Calculated properties

| formula | symmetry | system | theory | remark | calculated energy gap between occupied and unoccupied states [eV] |
|---|---|---|---|---|---|
| Zn2HgSeTe2 | P3m1 | Ga substituting for Zn (next to 3 Se and 1 Te), 1 in 8 | PBE0 | doubtful: the step to a band edge, which was taken from another method's bands, may not hold here | 0.000 |